Computed values

At the HSE06 + spin-orbit coupling level, Ge/Si0.375Ge0.53125Sn0.09375 on Ge(001) shows a CBO (Si0.375Ge0.53125Sn0.09375 relative to Ge) of -0.0720 eV, a VBO (Ge relative to Si0.375Ge0.53125Sn0.09375) of 0.139 eV, a calculated E_g(Ge) of 0.716 eV and a calculated E_g(Si0.375Ge0.53125Sn0.09375) of 0.783 eV.
At the HSE06 + spin-orbit coupling level, MgSe1−xTex (x = 0.6875)/CdS0.3125Se0.125Te0.5625 on a (001) GaSb substrate shows a CBO (CdS0.3125Se0.125Te0.5625 relative to MgSe0.3125Te0.6875) of -1.15 eV, a VBO (MgSe0.3125Te0.6875 relative to CdS0.3125Se0.125Te0.5625) of -0.401 eV, a calculated E_g(MgSe0.3125Te0.6875) of 2.72 eV and a calculated E_g(CdS0.3125Se0.125Te0.5625) of 1.16 eV.
At the HSE06 + spin-orbit coupling level, ZnO/Mg0.1875Cd0.1875Zn0.625O on a (10−10) ZnO substrate shows a CBO (Mg0.1875Cd0.1875Zn0.625O relative to ZnO) of -0.151 eV, a calculated E_g(ZnO) of 2.47 eV and a calculated E_g(Mg0.1875Cd0.1875Zn0.625O) of 2.47 eV.
At the HSE06 + spin-orbit coupling level, GaAs/AlAs1−xPx (x = 0.625) on a (001) GaAs substrate shows a CBO (AlAs0.375P0.625 relative to GaAs) of -0.186 eV, a VBO (GaAs relative to AlAs0.375P0.625) of 0.778 eV, a calculated E_g(GaAs) of 1.30 eV and a calculated E_g(AlAs0.375P0.625) of 1.90 eV.
At the HSE06 + spin-orbit coupling level, InxGa1−xP (x = 0.75)/AlxGa1−xAs (x = 0.0625) on a (001) GaAs substrate shows a CBO (Al0.0625Ga0.9375As relative to In0.75Ga0.25P) of 0.0972 eV, a VBO (In0.75Ga0.25P relative to Al0.0625Ga0.9375As) of -0.339 eV, a calculated E_g(In0.75Ga0.25P) of 1.61 eV and a calculated E_g(Al0.0625Ga0.9375As) of 1.37 eV.
According to HSE06 + spin-orbit coupling, Ge1−xSnx (x = 0.125)/Ge1−xSnx (x = 0.09375) on a (001) Si0.5Ge0.5 substrate has a CBO (Ge0.90625Sn0.09375 relative to Ge0.875Sn0.125) of 0.0374 eV, a VBO (Ge0.875Sn0.125 relative to Ge0.90625Sn0.09375) of 0.0539 eV and a calculated E_g(Ge0.90625Sn0.09375) of 0.385 eV.
According to HSE06 + spin-orbit coupling, In0.125Ga0.875As/In0.625Al0.375P on InP(001) has a CBO (In0.625Al0.375P relative to In0.125Ga0.875As) of 0.691 eV, a VBO (In0.125Ga0.875As relative to In0.625Al0.375P) of 0.630 eV, a calculated E_g(In0.125Ga0.875As) of 0.616 eV and a calculated E_g(In0.625Al0.375P) of 1.94 eV.
At the HSE06 + spin-orbit coupling level, Hg0.375Mg0.625Se/CdS on InP(001) shows a CBO (CdS relative to Hg0.375Mg0.625Se) of -0.0619 eV, a VBO (Hg0.375Mg0.625Se relative to CdS) of 0.462 eV, a calculated E_g(Hg0.375Mg0.625Se) of 1.69 eV and a calculated E_g(CdS) of 2.09 eV.
According to HSE06 + spin-orbit coupling, AlAs1−xSbx (x = 0.375)/In0.1875Al0.8125As0.625Sb0.375 on a (001) InP substrate has a CBO (In0.1875Al0.8125As0.625Sb0.375 relative to AlAs0.625Sb0.375) of 0.162 eV, a VBO (AlAs0.625Sb0.375 relative to In0.1875Al0.8125As0.625Sb0.375) of -0.0982 eV, a calculated E_g(AlAs0.625Sb0.375) of 1.52 eV and a calculated E_g(In0.1875Al0.8125As0.625Sb0.375) of 1.59 eV.
According to HSE06 + spin-orbit coupling, ZnO/MgxZn1−xO (x = 0.25) on a (10−10) Mg0.125Zn0.875O substrate has a CBO (Mg0.25Zn0.75O relative to ZnO) of 0.314 eV, a calculated E_g(ZnO) of 2.47 eV and a calculated E_g(Mg0.25Zn0.75O) of 3.02 eV.
According to HSE06 + spin-orbit coupling, InSb/In0.8125Al0.1875Sb on InSb(110) has a CBO (In0.8125Al0.1875Sb relative to InSb) of 0.144 eV, a VBO (InSb relative to In0.8125Al0.1875Sb) of 0.0542 eV, a calculated E_g(InSb) of 0.0771 eV and a calculated E_g(In0.8125Al0.1875Sb) of 0.275 eV.
At the HSE06 + spin-orbit coupling level, GaAs/Al0.75Ga0.25As0.6875Sb0.3125 on a (001) GaAs substrate shows a CBO (Al0.75Ga0.25As0.6875Sb0.3125 relative to GaAs) of 0.170 eV, a VBO (GaAs relative to Al0.75Ga0.25As0.6875Sb0.3125) of -0.135 eV, a calculated E_g(GaAs) of 1.30 eV and a calculated E_g(Al0.75Ga0.25As0.6875Sb0.3125) of 1.34 eV.
At the a dielectric-dependent hybrid + spin-orbit coupling level, BaxPb1−xHfO3 (x = 0.5)/SrZrxHf1−xO3 (x = 0.75) on a (001) Ca0.5Pb0.5HfO3 substrate (remark: this method failed a lab check: barrier for electrons) shows a CBO (SrZr0.75Hf0.25O3 relative to Ba0.5Pb0.5HfO3) of 1.10 eV.
According to a dielectric-dependent hybrid + spin-orbit coupling, β-Al1.5In0.25Ga0.25O3/β-(AlxGa1−x)2O3 (x = 0.375) on a (−201) β-Al1.5In0.25Ga0.25O3 substrate has a CBO (β-Al0.75Ga1.25O3 relative to β-Al1.5In0.25Ga0.25O3) of -0.412 eV, a calculated E_g(β-Al1.5In0.25Ga0.25O3) of 6.36 eV and a calculated E_g(β-Al0.75Ga1.25O3) of 5.93 eV.
According to HSE06 + spin-orbit coupling, GaAs0.5Sb0.5/Al0.4375Ga0.5625As0.25Sb0.75 on InAs(001) has a CBO (Al0.4375Ga0.5625As0.25Sb0.75 relative to GaAs0.5Sb0.5) of 0.602 eV, a VBO (GaAs0.5Sb0.5 relative to Al0.4375Ga0.5625As0.25Sb0.75) of 0.141 eV, a calculated E_g(GaAs0.5Sb0.5) of 0.299 eV and a calculated E_g(Al0.4375Ga0.5625As0.25Sb0.75) of 1.04 eV.
At the a dielectric-dependent hybrid + spin-orbit coupling level, Ba0.5Sr0.5Sn0.25Ti0.75O3/KNbO3 on a (001) Ba0.5Sr0.5Sn0.25Ge0.75O3 substrate (remark: this method failed a lab check: barrier for electrons) shows a CBO (KNbO3 relative to Ba0.5Sr0.5Sn0.25Ti0.75O3) of -0.739 eV.